At the r2SCAN level, the Sc-for-Al substitution at the coincidence-type interphase boundary between (111)-oriented Al3Sc and (0001)-oriented Ti (most stable site, one antisite atom per 0.87 nm², matched at 1:4 surface cells, rotated by 0°, Ti strained by -1.6% and -1.6%) (remark: an idealized interface, with no sites tried inside the Ti) shows a shortest Sc-Sc distance from the antisite atom of 2.89 Å, a shortest Sc-Al distance from the antisite atom of 2.90 Å, a Hirshfeld magnetic moment of the Sc antisite atom of 0.00 μB and a Voronoi volume of the Sc antisite atom of 17.8 Å³.